[PBEsol] monoclinic La₄FeCuCo₂Ge₈ (Cm): average distance between Fe and its 5 nearest neighbours = 2.358 angstrom, average distance between Cu and its 5 nearest neighbours = 2.485 angstrom